First-principles data

[r2SCAN ΔSCF on r2SCAN+rVV10 geometries] α-cristobalite SiO2(101) with 4.9 single silanols per nm², C atom (in C6H18HfN3; bonded to 3 H and N; one of 2 alike) of the adsorbed product of the step O-Hf(NEtMe)3* + NH3 → O-Hf(NH2)(NEtMe)2* + HNEtMe (earlier: Hf(NEtMe)4 binds at O-H and loses NEtMe as HNEtMe), coverage 0.61 per nm² (remark: its lab check passed, but had no case like this; the product may have lower forms): BE(C 1s) relative to E_vac of the surface prior to adsorption (single-line experimental calibration) = 290.75 eV